CdPt$_2$Mn (P4/mmm, tetragonal) by DFT-PBEsol -> ΔH$_f$ -0.3 eV per atom
Tl$_2$Se$_5$ (C2/m, monoclinic) by PET-MAD-S 1.6 (machine-learned potential) (remark: without LO-TO splitting) -> ω$_{max}$(Γ) 253 cm^-1
HfInNaF$_6$ (P312, trigonal), (10-10) biaxial strain, ε = +1% by BLYP -> directionally averaged hole effective mass (harmonic mean) 1.676 m_0, energy difference ΔE with respect to the unstrained lattice 0.366 meV atom⁻¹, mean in-plane normal stress in the tension-positive convention 0.282 GPa
Al$_2$S$_3$ (aluminum sulfide) (C2/c, monoclinic) by DFT-HSE06 -> computed band gap E$_g$ 1.8 eV [expt.: Al2S3 (α, P61): band gap 4.1 eV (300 K)]
Pb$_2$Ag$_6$Ca (P4/mmm, tetragonal) by MACE-MPA-0 (machine-learned potential) (remark: without LO-TO splitting) -> ω$_{max}$(Γ) 138 cm^-1
La3Cu (Pnma), -0.75% biaxial strain in the (001) plane by DFT-r2SCAN -> cell volume per atom 31 Å³ per atom
Fe$_2$I$_5$Br (Cm, monoclinic) by DFT-r2SCAN (remark: doubtful) -> directionally averaged hole effective mass (harmonic mean) 0.620 m_0
MnFeSi2 (Fm-3m) by DFT (LDA) -> DOS within ~0.2 eV of E$_F$ 0.768 states/eV per atom, average v$_F$ 3.306 10⁵ m/s
TaNiF$_6$ (I4/mmm, tetragonal) by DFT (LDA) -> DOS within ~0.4 eV of E$_F$ 0.663 states/eV per atom, spin polarization P close to the Fermi level -55.93 %, maximum atom-resolved spin moment 1.080 μB
Rb$_2$TeCl$_4$I$_2$ (I4/m, tetragonal), constrained to the Cs$_2$TeCl$_4$I$_2$ lattice by DFT-r2SCAN -> computed smallest valence-to-conduction band gap at the same k-point 2.321 eV
Pb6Si3C (R3m) by PET-MAD-S 1.6 (machine-learned potential) -> K$_0$ 45 GPa
AlW$_2$V$_3$ (P4/mmm, tetragonal) by DFT-PBEsol -> C$_{33}$ 323.3 GPa, C$_{44}$ 73.65 GPa, ν$_{VRH}$ 0.318, polycrystalline P-wave velocity 5.534 km s⁻¹, transverse elastic wave velocity in the polycrystal 2.857 km s⁻¹, Debye temperature derived from elastic moduli 393.5 K
PtNi$_2$Ti (P4/mmm, tetragonal) by PET-MAD-S 1.6 (machine-learned potential) -> cell volume per atom 13 Å³ per atom
Hf$_3$B$_2$ (P4/mbm, tetragonal) by DFT-r2SCAN -> unit-cell edge length a 6.452 Å, c lattice constant 3.492 Å, calculated density 12.73 g/cm³, mean nearest-neighbour distance 2.279 Å
reidite (zirconium silicate) (I4$_1$/a, tetragonal), (110) biaxial strain, ε = +1.5% by DFT-r2SCAN (remark: doubtful) -> electron effective mass 3.94 m_0
Al$_4$Ru$_5$W (P4/mmm, tetragonal) by DFT-r2SCAN -> calculated density 9.732 g/cm³, mean nearest-neighbour distance 2.585 Å, unit-cell edge length a 3.002 Å, c lattice constant 15.10 Å, mean radius of the first coordination shell around the ruthenium site 2.767 Å
SbH$_4$Br (P4/nmm, tetragonal) by rev-vdW-DF2 -> computed smallest valence-to-conduction band gap at the same k-point 3.360 eV
SrCaTi2O6 (P4/mmm) by DFT-PBEsol -> cell volume per atom 12 Å³ per atom
dry ice (carbon dioxide) by optB88-vdW -> electron effective mass 1.83 m_0
NbSi$_6$C$_3$Ge$_4$ (R3m, rhombohedral) by GFN1-xTB (tight binding) -> DOS within ~0.4 eV of E$_F$ 0.532 states/eV per atom
SnO$_2$ (tin dioxide) (I-42d, tetragonal) by DFT-r2SCAN -> K$_0$ 13 GPa [expt.: SnO2 (rutile, P42/mnm): bulk modulus 218 GPa (K' assumed 7)]
CoFe$_6$Mn (P4/mmm, tetragonal), uniaxial strain ∥ [001]: +0.75% by SevenNet-l3i5 (machine-learned potential) -> energy difference ΔE with respect to the unstrained lattice 0.068 meV atom⁻¹, uniaxial stress (tension positive) 0.232 GPa
Mo$_2$W$_3$Nb$_4$ (P-3m1, trigonal) by DFT-HSE06 -> ΔH$_f$ -0.1 eV per atom
GaPd (Pm-3m, cubic) by MS2 -> computed band gap E$_g$ 0.0 eV